First-principles data

r2SCAN+rVV10 gives indium monotelluride in #194 an electron affinity (EA) of a single layer of 3.73 eV, an out-of-plane distance between a layer's outermost nuclei of 5.55 Å, a single-layer strain on separation from the parent crystal of -0.2 %, a bulk layer spacing d of 8.94 Å and a shortest distance between atoms in adjacent layers of 4.21 Å.